First-principles data

Ga3PAsSb (Pmn21, orthorhombic), neutral arsenic-on-phosphorus antisite, 24-atom cell | HSE06 | calculated largest gap near EF 0.917 eV | calculated energy gap between occupied and unoccupied states 0.917 eV
Sb2AsS2 (C2/m, monoclinic) | HSE06+D3 | calculated largest gap near EF 0.645 eV | calculated energy gap between occupied and unoccupied states 0.645 eV